{"formula": "cubic DyCu6O8Cl", "sg": "Fm-3m", "xc": "DFT-r2SCAN", "volume per atom [A^3/atom]": 12.1}
{"formula": "KNa5Se3", "sg": "Cmcm", "xc": "r2SCAN+rVV10", "calculated band gap E_g [eV]": 2.49}
{"formula": "NaScNp2O8", "sg": "Cmmm", "xc": "DFT-r2SCAN", "electron effective mass along the c axis [mₑ]": 1.9, "electron effective mass along [010] [mₑ]": 11}
{"formula": "trigonal silver palladium iridium oxide AgPdIrO6", "sg": "P-31c", "xc": "DFT-r2SCAN", "bulk modulus B_0 [GPa]": 105}
{"formula": "triclinic C12H16Cl2CuN4O8", "sg": "P-1", "xc": "r2SCAN+rVV10 shifted to the HSE06 gap", "direct-transition absorption onset at α = 1 × 10⁴ cm⁻¹ [eV]": 5.22, "calculated E_onset − E_g [eV]": 1.17, "direct-transition absorption onset at α = 10 × 10⁴ cm⁻¹ [eV]": 6.13, "linear absorption coefficient (direct transitions, 589 nm) [per μm]": 0.00, "η_max of an ideal 0.5 μm thick solar cell (direct transitions only) [%]": 0.0}
{"formula": "cubic calcium palladium boride CaPd12B4", "sg": "Im-3", "xc": "DFT-r2SCAN", "density of states at the Fermi level [per eV per atom]": 0.31}
{"formula": "KVBr4", "sg": "P-1", "xc": "r2SCAN+U+rVV10", "μ_V [Bohr magnetons]": 1.88}
{"formula": "monoclinic ZrV(PO4)2", "sg": "C2/m", "xc": "r2SCAN+U", "energy separation to the next valence band of the same spin [eV]": 0.14}